According to r2SCAN on r2SCAN+rVV10 geometries, a surface Co atom (bonded to 9 Co, and to O of the adsorbate; 0.2 Å above the adsorbate-free surface's top heavy atom) beside intact adsorbed MeSO3H on bare (0001)-oriented cobalt surface (adsorbate coverage of 1.19 per nm²) (remark: at best metastable, as a reacted form is lower) has a Co Bader charge (ground state) of 0.18 e, a Q_Bader of Co (final state, incl. core-hole charge) of 0.06 e, a Co local magnetic moment (spin part, ground state) of 1.88 μB and a local spin magnetic moment on Co in the core-hole state of 0.57 μB.